{"compound": "AgMn2AlO4 (silver manganese aluminum oxide)", "space_group": "I-42m", "method": "DFT (r2SCAN)", "remark": "not the ground state", "net magnetic moment μ [μB per atom]": 1.25}